First-principles data

Cu4Hg2Si2Te3S5 (space group Pm) by HSE06 => excess enthalpy over a mechanical mixture of Pmn21 Cu2HgSiS4 and Pmn21 Cu2HgSiTe4 52.44 meV per atom